Computed values

When a Ga atom (bonded to 3 O; to 4 O without the defect; 2.76 Å from the defect) at an O vacancy (charge +2; the missing O was bonded to 2 Ga and 1 Zn; nearest metals Ga at 2.3 Å, Ga at 2.8 Å, Zn at 3.4 Å and In at 4.0 Å) in amorphous InGaZnO4 of low density (5.24 g/cm³) is calculated with r²SCAN (remark: not checked against measurements; a learned potential made the glass; without the cell's charged background, about 0.2 eV higher per unit of positive charge; with the core hole its sign may differ), the ΔEB(Ga 1s, initial state) with respect to the pristine-film Ga average is 0.80 eV and the Ga 1s binding energy shift in the initial-state approximation, relative to the same atom without the defect is 0.95 eV.